DFT results

| crystal | system | method | remark | result |
|---|---|---|---|---|
| CH3CH2CHC* dissociation to CH2CH2CHC* + H* at the (211) surface of iridium | - | harmonic transition-state theory on r2SCAN+rVV10//rev-vdW-DF2 | the same calculation in rev-vdW-DF2 missed its lab check on barriers | base-10 logarithm of the forward reaction rate constant in s⁻¹ at 200 °C 9.8; base-10 logarithm of the forward reaction rate constant in s⁻¹ at 300 °C 10.3; base-10 logarithm of the forward reaction rate constant in s⁻¹ at 400 °C 10.6; log10 of the reverse rate coefficient in s⁻¹ per surface site at 300 °C, for unit coverages of the reacting species 5.4 |
| reaction Mo((CH3)3CN)2(N(CH3)2)2* → Mo(CH3C(CH2)(CH3)N)((CH3)3CN)(N(CH3)2)2* + H* on Mo(110) precovered with 1.1 (CH3)3CN per nm² | A = 1.75 nm² | harmonic transition-state theory on RPBE//rev-vdW-DF2 | an adsorbed state may be short-lived; may be too fast, as any rise to the separated fragments isn't counted; the reactant is unbound in this method, so this means little | base-10 logarithm of the forward reaction rate constant in s⁻¹ at 200 °C 4.0; base-10 logarithm of the forward reaction rate constant in s⁻¹ at 300 °C 5.6; base-10 logarithm of the forward reaction rate constant in s⁻¹ at 400 °C 6.7 |
| reaction between adsorbed cyclo[C(C(CH)(CH3))CHCHC(CH2)CHCH] and adsorbed O that yields adsorbed cyclo[C(C(C)(CH3))CHCHC(CH2)CHCH] and OH on Ru(0001) | - | harmonic transition-state theory on r2SCAN+rVV10//rev-vdW-DF2 | the same calculation in rev-vdW-DF2 missed its lab check on barriers | log10 of the forward rate constant in site⁻¹ s⁻¹ at 200 °C and unit coverages -2.2; log10 of the forward rate constant in site⁻¹ s⁻¹ at 300 °C and unit coverages 0.5; log10 of the forward rate constant in site⁻¹ s⁻¹ at 400 °C and unit coverages 2.4; log10 of the reverse rate coefficient in s⁻¹ per surface site at 300 °C, for unit coverages of the reacting species 4.1 |
| C2H5* dissociation to C2H4* + H* at the (211) surface of rhodium | - | harmonic transition-state theory on rev-vdW-DF2 | this method missed its lab check on barriers | base-10 logarithm of the forward reaction rate constant in s⁻¹ at 200 °C 11.9; base-10 logarithm of the forward reaction rate constant in s⁻¹ at 300 °C 12.1; base-10 logarithm of the forward reaction rate constant in s⁻¹ at 400 °C 12.2; log10 of the reverse rate coefficient in s⁻¹ per surface site at 300 °C, for unit coverages of the reacting species 7.8 |
| CH3N(C)CH2C* dissociation into CH3NC* and CH2C* on the Al/Co-terminated CoAl(110) surface | - | harmonic transition-state theory on RPBE//rev-vdW-DF2 | - | base-10 logarithm of the forward reaction rate constant in s⁻¹ at 200 °C 4.9; base-10 logarithm of the forward reaction rate constant in s⁻¹ at 300 °C 6.6; base-10 logarithm of the forward reaction rate constant in s⁻¹ at 400 °C 7.8; log10 of the reverse rate coefficient in s⁻¹ per surface site at 300 °C, for unit coverages of the reacting species 3.5 |
| Ti(CH3)Cl3* -> Ti(CH2)Cl3* + H* on γ-TiAl(110) with Al termination | - | harmonic transition-state theory on r2SCAN+rVV10//rev-vdW-DF2 | the same calculation in rev-vdW-DF2 missed its lab check on barriers; the slab's lower magnetic state isn't used | base-10 logarithm of the forward reaction rate constant in s⁻¹ at 200 °C -1.0; base-10 logarithm of the forward reaction rate constant in s⁻¹ at 300 °C 1.5; base-10 logarithm of the forward reaction rate constant in s⁻¹ at 400 °C 3.2; log10 of the reverse rate coefficient in s⁻¹ per surface site at 300 °C, for unit coverages of the reacting species 0.8; log10 of the reactive uptake coefficient per gas-surface collision at T = 300 °C 0.0 |